Computed values

orthorhombic RuIr2NbO8 (Cmm2), -1.6% uniaxial strain along [001] by GGA-PBE => average DOS within approximately ±0.4 eV of the Fermi level 0.459 states/eV per atom, largest local magnetic moment (spin contribution) 0.000 Bohr magnetons, energy difference ΔE with respect to the unstrained lattice 2.191 meV atom⁻¹, applied uniaxial stress (σ > 0 for tension) -3.959 GPa